First-principles data

formula  symmetry  system  theory  remark  result
amorphous SiO₂ surface at a coverage of 4.1 OH per nm²  -  Si atom (in Cl4Si2; bonded to 3 Cl and Si) of the adsorbed product of the step O-H* + O-Si(SiCl3)Cl2* → (O)2Si(SiCl3)Cl* + HCl (earlier: Si2Cl6 binds at O-H and loses Cl as HCl; SiCl3 = trichlorosilyl), surface concentration Γ = 0.69 nm⁻²  PBEsol ΔSCF on r²SCAN+rVV10 geometries  not checked against measurements; one small patch, and a learned potential made the glass; the surface is metastable, as it has a lower form; the product may have lower forms  Si 2p3/2 XPS chemical shift referenced to the Si atom bonded to Si and 3 Cl in the free Si₂Cl₆ molecule -0.79 eV
orthorhombic LuRuB₂  Pnma, no. 62  r2SCAN-optimized geometry with lattice parameters b < a < c  LAK  -  ρ₀λ product along a (constant mean free path approximation) 24.4 ×10⁻¹⁶ Ω m²; product of bulk resistivity and electron mean free path for current along b, with constant mean free path 20.2 ×10⁻¹⁶ Ω m²; (ρ₀λ)_c, constant mean free path 22.7 ×10⁻¹⁶ Ω m²; resistivity scaling figure of merit ρλ (constant-λ approximation, from orientation-averaged σ) 22.3 ×10⁻¹⁶ Ω m²
gaseous Hf(MeCp)2(OMe)  -  name: methoxobis(methylcyclopentadienyl)hafnium  binary-encounter-Bethe (BEB) theory on Hartree-Fock orbitals with an ωB97M-V threshold  not checked against measurements; Hartree-Fock's electronic state may differ from DFT's  total ionization cross section at an incident electron energy of 8 eV 0.860 Å²; total ionization cross section at an incident electron energy of 10 eV 2.19 Å²; total ionization cross section at an incident electron energy of 12 eV 4.12 Å²; total ionization cross section at an incident electron energy of 15 eV 7.29 Å²; total ionization cross section at an incident electron energy of 20 eV 14.5 Å²; total ionization cross section at an incident electron energy of 30 eV 25.2 Å²
Cu in place of one Si atom in the top plane of the Mo/Si-terminated tetragonal MoSi2(110) surface  -  -  BEEF-vdW on rescaled rev-vdW-DF2 geometries  the same calculation in rev-vdW-DF2 missed its lab check on pure metals; reference state: run without spin, though it may be magnetic  segregation energy relative to the equivalent site 4.5 Å below the surface (negative if this site is favored) -1.37 eV
monoclinic hafnium dioxide  -  phosphorus interstitial (Pᵢ), using elemental reference phases for the atomic chemical potentials  hybrid DFT (HSE06)  a lower state may be missing; not checked against measurements  defect formation enthalpy with the Fermi energy at midgap 2.55 eV; most stable charge state with the Fermi level at midgap 3 e; formation energy at the VBM for charge state +3 -5.97 eV; formation energy at the VBM for charge state +1 1.23 eV; formation energy at the VBM for charge state -1 9.58 eV; formation energy at the VBM for charge state -3 18.53 eV
zinc-blende GeSi  F-43m  N on Ge's site, ordered model, charge -1, N relaxed off the site  r²SCAN + T-matrix  not checked against measurements; the real, disordered material conducts heat much less well; its structure depends on the supercell's size  ν_res for phonon scattering 1.8 THz
the 180° domain wall on (21-30) in wurtzite BN  -  an IDB* with a kink every 2½ cells, whose step moves those kinks, at +2% biaxial strain across the polar axis  DFT (r2SCAN)  not checked against measurements  DW energy 833.8 mJ/m²; domain-wall motion barrier per unit wall area 614.4 mJ/m²; polarization difference across the domain wall 413.5 μC/cm²
formation of adsorbed cyclopentadiene and H* from cyclo[CH₂CH₂CHCHCH]* on Ir(111)  -  -  RPBE//rev-vdW-DF2  -  activation energy (E_a) relative to the adsorbed reactant state 0.52 eV
In4AsP3  P-43m  interstitial C, an ordered alloy  r²SCAN+rVV10 with HSE06 band edges  a lower state may be missing  zero-phonon line energy E_ZPL for capture of an electron by the defect with charge +1 0.60 eV; relaxation energy for electron capture in charge state +1 0.34 eV; ⟨ħω⟩ (e⁻ capture, initial q = +1) 55 meV; classical barrier for nonradiative electron capture in the +1 charge state 0.05 eV
bare Cu(111) following iodine adsorption, 13.7 × 10¹⁴ cm⁻² I added  -  removal of one surface atom as Cu(g), periodic surface cell, 0.66 nm² in area  RPBE//r²SCAN+rVV10  not checked against measurements; a rebuilt layer, which a real surface needn't reach; an upper bound; r2SCAN+rVV10's magnetism here may be an artefact  energy required for removal at the least strongly held site found, any ligands being taken from the surface 3.59 eV
an isolated pair of neutral Br and Zr atoms  -  lowest electronic state found, spin-unrestricted  scalar-relativistic LDA  unlike r2SCAN's  net unpaired electron count at an internuclear distance of 0.45 Å 1; net unpaired electron count at an internuclear distance of 1.4 Å 1
tetragonal CaNi₂Ge₂  I4/mmm, no. 139  -  DFT (PBEsol)  not checked against measurements  aa component of the squared intraband plasma frequency, (ħω_p,aa)² 27.8 eV²; c-axis Drude plasma energy squared 28.6 eV²
c-silicon  -  indium–vacancy pair (InSi–VSi), μ_tot(q = 0) = 1 μB, μ_tot(q = -1) = 2 μB  DFT (r2SCAN)  it has rearranged away from the named sites; the spin is unsure; such barriers missed their lab check, and real ones can be far lower  classical thermal barrier for electron capture from the 1D configuration-coordinate model, starting charge state 0 0.88 eV; nonradiative electron capture barrier in the Marcus approximation, charge state 0 before capture 1.04 eV
free-standing (100) slab of monoclinic (P21/c) Hf₀.₅Zr₀.₅O₂ with 4 cation layers  -  interleaved Hf and Zr atomic planes, adsorbate-free  r²SCAN+rVV10  not checked against measurements  ECoN in cation layer 1 from the surface (mean of both sides) 5.2; ECoN in cation layer 2 from the surface (mean of both sides) 6.7
reaction cyclo[CH2CH2CHCHCH]* → CpH* + H* on Si/Ti-terminated C54-TiSi2(131) (axes a < b < c)  -  -  rev-vdW-DF2  this method missed its lab check  activation energy (E_a) relative to the adsorbed reactant state 0.45 eV
single gas-phase pair of neutral Nb and W atoms  -  lowest state found, referenced to the free atoms  scalar-relativistic PBE0  not checked against measurements; lacks spin-orbit coupling, which matters here  potential energy of interaction with the atoms 1.8 Å apart -1.674 eV; potential energy of interaction with the atoms 2 Å apart -3.339 eV